Simulation summary

Fe2Mn5CoAl4 (I4mm, No. 107) by PBEsol (remark: doubtful) => energy of mixing from FeCo3Al2 and FeMn3Al2 in the P4/mmm structure -1.567 meV/atom, Poisson's ratio (Hill average) 0.253, longitudinal speed of sound in a polycrystal 6.632 km/s, transverse speed of sound in a polycrystal 3.812 km/s, elastic Debye temperature 554.4 K